Calculated properties

Crystal; Space group; Case; Functional; Remark; Result
Ru2Al3; I4/mmm; Os2Al3-type phase, under pure shear stress on (001) along [010]; r2SCAN meta-GGA; not checked against measurements; engineering shear strain at the peak stress 22.9 %
amorphous InZnO_x (In/Zn = 1/2); -; "O atom (neighbours Zn at 1.96 Å (which has 4 O), Zn at 1.99 Å (4 O), Zn at 1.99 Å (5 O), In at 2.19 Å (4 O); 2.51 Å from the defect) at an O vacancy with one H 2.9 Å away (charge -1; as H on metal; the missing O was bonded to 1 In and 3 Zn; the metals nearest to the vacant site are Zn at 1.5 Å, Zn at 1.6 Å, Zn at 1.9 Å, In at 2.7 Å and In at 2.9 Å)"; r2SCAN meta-GGA; "such values missed their lab check; a learned potential made the glass; metals trap two of the electrons, and in HSE06 such forms are almost never as stable as charge +1"; "quadrupole coupling C_Q of ¹⁷O -2.49 MHz; field-gradient asymmetry η 0.53"
a Si vacancy near the interface of SiO2 on Si(001) (model 3); -; 2.1 Å into the Si from interface 1, at a site bonded to 4 Si; HSE06 hybrid DFT; "one site in one model; the defect moves or rebonds away from this site; its rebonding leaves an atom further out short of a bond"; "net spin moment (charge state 0) 0.00 μB; shortest distance across the vacancy, Si-Si (charge state 0) 2.40 Å"
hydroxylated α-Al2O3(0001), with 15.3 bridging OH per nm²; -; "band of the bend of OH bonded to two Al and Hf (the higher in wavenumber of 2 such; one mode per cell) at the reacting site after the step O-H* + O-Hf(OH)3* → (O)2Hf(OH)2* + H2O (earlier: HfCl4 binds at O-H and loses Cl as HCl, then H2O replaces the grafted group's Cl with OH, releasing HCl (three times)), 1.4 nm² cell"; r2SCAN+rVV10; "not checked against measurements; the product may have lower forms"; infrared intensity (per cell, field normal to the surface) 34 km/mol
3C-SiC (space group F-43m) doped with 1.5×10²¹ cm⁻³ Pb occupying 3.12% of the Si sites; -; periodic dopants in charge state q = 0, undoped lattice parameters from r2SCAN, w/o SOC; HSE06 on r2SCAN geometries; not checked against measurements; "number of free carriers per dopant in the host's bands 0.00; calculated band gap of the undoped host 2.223 eV; calculated gap between the doped cell's filled and empty bands (at the sampled k-points) 2.223 eV"
Si; Fd-3m; interstitial Zn at the 90° Shockley partial, Burgers vector 1/6⟨112⟩, line along ⟨110⟩, glide plane (111), core structure: glide set, with the single-period reconstruction, one defect per 15.4 Å of line; r2SCAN meta-GGA; -; "distance from Zn to its nearest atom (at the core, charge 0) 2.45 Å; Löwdin charge of Zn (at the core, charge 0) 1.15 e; distance of its best site from the core's centre (charge 0) 1.2 Å; excess Voronoi volume of its best site in the clean core (charge 0) 1.8 %"
(2×1) Ge(100) with one hydrogen atom chemisorbed on each atom of the surface dimers; -; "etch step (*Ge)GeI3 → *GeI + GeI2(g) (GeI2 leaving; once the site has reacted with 2 HI), cell area 1.28 nm²"; RPBE//r2SCAN+rVV10; "not checked against measurements; may include the relief of strain in an etched pit"; reaction energy (to the adsorbed products, before desorption) -0.08 eV
a bilayer of WSSe (S-W-Se from the bottom) on WSSe (Se-W-S from the bottom) in AbA BcB stacking; -; under a vertical pressure of 8 GPa, sites lettered from the bottom, anions in capitals; r2SCAN+rVV10; not checked against measurements; "interlayer spacing between the facing atomic planes 2.591 Å; electrostatic potential step (vacuum above minus below) -156.9 mV; interlayer shear mode of rigid layers 29.8 cm-1; interlayer breathing mode of rigid layers 54.6 cm-1; splitting of the top two valence bands at K 174 meV; mean electrostatic potential at the upper layer's atoms minus the lower's -155.8 mV"
wurtzite GaN; P63mc; Be on Ga's site next to Fe on Ga's site, charge 0, spin 3, about C1 symmetry, nucleus: Ga with 4 N at 1.93 to 1.95 Å, 3.16 Å from the atom with the most spin; DD-PBE0 on HSE06 geometries; "a state with opposed spins is lower; not HSE06's ground state"; "quadrupole coupling eQVzz/h of ⁶⁹Ga 13.0 MHz; net spin on the atom (in its Voronoi cell) 0.005 electrons"
α-cristobalite SiO2(101) with 4.9 single silanols per nm²; -; "band of the symmetric Si-N stretch of N bonded to two C and Si (mixed with the symmetric N-C stretch of CH3 bonded to N; one mode per cell) at the reacting site after the step O-SiMe3* + SiH(NMe2)3 → O-SiH(NMe2)2* + SiMe3(NMe2) (earlier: SiMe3(NMe2) binds at O-H and loses NMe2 as HNMe2), 1.6 nm² cell"; DFT (PBEsol); "such values missed their lab check in r2SCAN+rVV10; the product may have lower forms"; harmonic wavenumber 597 cm-1
wurtzite-structure GaN containing 25 at.% zinc and 8.33 at.% molybdenum relative to total cations; -; fully relaxed, one Ga32Zn12Mo4N48 SQS, uniform switching through the layered hexagonal (P6_3/mmc) structure; HSE06 on r2SCAN+rVV10 geometries; "an electronic state is unsure; a structure has almost no gap, so the k-mesh may be too coarse; a structure wasn't relaxed in its final electronic state"; calculated band gap (at the transition state) 0.79 eV
amorphous InGaZnO4 surface carrying 6.9 × 10¹⁴ OH/cm²; -; band of the In-O stretch of OH bonded to Hf and In (one mode per cell) at the reacting site after the step O-HfCl3* + H2O → O-HfCl2(OH)* + HCl (earlier: HfCl4 binds at O-H and loses Cl as HCl), 1.2 nm² surface cell; r2SCAN+rVV10; "such values missed their lab check in r2SCAN+rVV10; one small patch, and a learned potential made the glass; other bonds also changed, which the equation doesn't show; the product may have lower forms"; "harmonic wavenumber 498 cm-1; harmonic wavenumber with D in place of H 472 cm-1"
reaction NiCp(NO)* → Ni(NO)* + (Cp)* on Ni-terminated δ-Ni2Si(100) (axes b < a < c) precovered with 5.7 CH3 per nm²; -; supercell area of 1.05 nm²; optB88-vdW//rev-vdW-DF2; "the same calculation in rev-vdW-DF2 missed its lab check on clean surfaces' barriers; the layer rearranges into a higher form than its reference, and a lower one may exist"; "activation barrier from the adsorbed reactant 1.57 eV; energy of the transition state relative to the gas-phase reactant -0.16 eV"
gaseous CdI2; -; name: cadmium diiodide; binary-encounter-Bethe (BEB) theory on G0W0 levels//ωB97X-D3(BJ); not checked against measurements; "electron-impact ionization rate coefficient (Maxwellian electrons, kT = 2 eV) 8.1e-16 m³/s; electron-impact ionization rate coefficient (Maxwellian electrons, kT = 3 eV) 5.8e-15 m³/s; electron-impact ionization rate coefficient (Maxwellian electrons, kT = 5 eV) 3.2e-14 m³/s; electron-impact ionization rate coefficient (Maxwellian electrons, kT = 10 eV) 1.4e-13 m³/s"
amorphous GaZnO_x (Ga/Zn = 1/2); -; "Zn atom (bonded to 2 O and 2 H; to 3 O without the defect; 1.55 Å from the defect) at an O vacancy holding two H (charge 0; as two H on metals; the missing O was bonded to 4 Zn; nearest metals Zn at 1.6 Å, Zn at 1.8 Å, Zn at 2.3 Å, Zn at 2.6 Å and Zn at 3.4 Å)"; r2SCAN meta-GGA; "such values missed their lab check; a learned potential made the glass; the sign means little, as η is near 1"; "quadrupole coupling C_Q of ⁶⁷Zn 15.2 MHz; field-gradient asymmetry η 0.92"
a-InGaZnO (In:Ga:Zn = 2:1:3); -; "O atom (bonded to 3 In and 1 Ga; 3.24 Å from the defect) at interstitial H (charge +1; as a hydroxyl; nearest metals Zn at 2.6 Å, Ga at 2.8 Å, In at 2.8 Å, In at 2.8 Å and Ga at 2.9 Å)"; HSE06 on r2SCAN geometries; "such values missed their lab check; a learned potential made the glass; includes a lasting rearrangement of the glass"; quadrupole coupling C_Q of ¹⁷O 3.32 MHz
NbBr5 adsorbed on Si-terminated NbSi2(10-12) precovered with 7.8 Cl per nm²; -; 1.53 nm² cell; r2SCAN+rVV10//rev-vdW-DF2; "the same calculation in rev-vdW-DF2 missed its lab check on clean surfaces; the surface itself rearranges; an adsorbed state may be short-lived; it may split as it lands; the layer has a lower arrangement that the search missed; it binds differently on the clean surface"; change in adsorption energy from the clean surface (positive if weaker) 2.43 eV
transition state of the gas-phase ligand exchange Ir(EtCp)(cod) + AlH3 → IrH(cod) + AlH2(EtCp); -; "singlet path, step 1 of 2; cod: 1,5-cyclooctadiene"; ωB97X-D3(BJ); -; "magnitude of the imaginary frequency 329 cm-1; Ir-Al distance (additional bond between the two reactants) 2.99 Å; Ir-Al Mayer bond order (additional bond between the two reactants) 0.19; total Hirshfeld charge on the first reactant's atoms 0.25 e"
hydroxylated wurtzite ZnO(0001), with 5.6 bridging OH per nm²; -; "surface Zn atom (bonded to 4 O; 1.3 Å below the adsorbate-free surface's top heavy atom) beside the adsorbed product of the step O-H* + Sn(OMe)4 → O-Sn(OMe)3* + MeOH, coverage 0.92 per nm²"; r2SCAN on r2SCAN+rVV10 geometries; "the slab has an unscreened polarization field; the product may have lower forms"; "Bader charge of Zn (ground state) 1.29 e; Bader charge of Zn (with the core hole, counting its charge) 1.85 e"
a-InGaZnO (In:Ga:Zn = 3:1:1); -; "In atom (bonded to 5 O; to 6 O without the defect; 2.63 Å from the defect) at an O vacancy holding one H (charge -1; as H on metal; the missing O was bonded to 4 In; nearest metals In at 2.1 Å, In at 2.1 Å, In at 2.5 Å, In at 2.6 Å and In at 2.8 Å)"; HSE06 on r2SCAN geometries; "such values missed their lab check, which had only other elements; a learned potential made the glass; it may ionize in a larger cell; metals trap two of the electrons, and in HSE06 such forms are almost never as stable as charge +1"; quadrupole coupling C_Q of ¹¹⁵In 238 MHz
TS of the silylation CrO2Cl2(g) + Si2Cl6(g) → CrO2(SiCl3)Cl(g) + SiCl4(g); -; reaction path with 2S+1 = 1; ωB97X-D3(BJ); -; "magnitude of the imaginary frequency 129 cm-1; Cr-Si distance (additional bond between the two reactants) 2.73 Å; Cr-Si Mayer bond order (additional bond between the two reactants) 0.36; total Hirshfeld charge on the first reactant's atoms -0.11 e"
alpha-NbO2; -; Ag interstitial (Ag_i); HSE06 hybrid DFT; this charge state isn't settled; "distance from the Ag atom to its nearest neighbour, O (charge +3) 2.14 Å; distance from the Ag atom to its nearest neighbour, O (charge +1) 2.12 Å; distance from the Ag atom to its nearest neighbour, O (charge -1) 2.15 Å"
Si substituting for Zr in amorphous ZrB2; -; site-averaged; PBEsol on r2SCAN geometries; "not checked against measurements; a learned potential made the glass; some hops differ from the host atom's; only 2 sites gave a value; sites were chosen for an easy hop of the host's atom"; activation energy of the vacancy hop relative to Zr's own (barrier difference less binding) -0.73 eV
amorphous In-Zn oxide (In:Zn = 5:1); -; In atom (bonded to 6 O at 2.07 to 2.39 Å) (the lower in coupling of 2 such), defect-free, quenched sample 3; r2SCAN with semicore states; "such values missed their lab check, which had only other elements; a learned potential made the glass"; quadrupole coupling C_Q of ¹¹⁵In -328 MHz